compound; symmetry; theory; result
WMo3Se2S6; P-6m2; r²SCAN+rVV10; "calculated hydrostatic deformation potential of the lowest direct gap (dE/d ln V) -2.07 eV; inverse volume compressibility 40.3 GPa"
HfZr2Ir2CuAl3; Amm2; r²SCAN; "elastic stiffness C44 84.9 GPa; elastic stiffness C55 107 GPa; elastic stiffness C66 111 GPa"
EuScAs; I4/mmm; r²SCAN; "ρλ product along the least favorable axis 55.7 ×10⁻¹⁶ Ω m²; current spin polarization 56 %"
HoAuGe; P63mc; r²SCAN; "plasma frequency 1.18 eV; Fermi-surface rms average of v_F 3.07 ×10⁵ m/s; ρ_0 × λ 155 ×10⁻¹⁶ Ω m²; ħω_p,min 0.81 eV; highest plasma frequency ω_p in any direction 1.32 eV; ρλ product along the best axis 127 ×10⁻¹⁶ Ω m²"
TeSe; Fm-3m; r²SCAN+rVV10; "average atomic basin volume of tellurium from Bader analysis 28.6 Å³; average atomic basin volume of selenium from Bader analysis 24.8 Å³"
Ti10Al3Sb3; P-62m; r²SCAN; D(E_F) 0.62 per eV per atom
MnGa2I2Br6; C2/m; r²SCAN+U+rVV10 shifted to the HSE06 gap; "direct-transition absorption onset at α = 1 × 10⁴ cm⁻¹ 3.99 eV; calculated optical absorption onset relative to E_g 0.34 eV; direct-transition absorption onset at α = 10 × 10⁴ cm⁻¹ 4.67 eV; α_direct at λ = 589 nm 0.00 per μm; ideal solar cell efficiency η (thickness L = 0.5 μm, direct absorption) 0.1 %"
Ba2Au4ZnSi3; P-4m2; r²SCAN; calculated electronic band gap 0.00 eV
FeCo2Pt; I-4m2; r²SCAN; "μ_Fe 3.13 μB; μ_Pt 0.37 μB"
V12MoRu3; P4/mmm; r²SCAN; "perceptual lightness L* 83; CIELAB red-green coordinate a* 0.00; CIELAB b* 5; CIELAB chroma C* 5"
barium cuprate; P63/mmc; r²SCAN+U; largest local spin moment inside an integration sphere 0.44 μB
RhIrPt; P4/nmm; r²SCAN; "number of electrons in occupied 4d states per Rh atom 8.2; DOS-weighted average of E − E_F over occupied Rh 4d states -3.11 eV; number of electrons in occupied 5d states per Ir atom 7.8; DOS-weighted average of E − E_F over occupied Ir 5d states -3.95 eV; number of electrons in occupied 5d states per Pt atom 8.9; DOS-weighted average of E − E_F over occupied Pt 5d states -3.58 eV"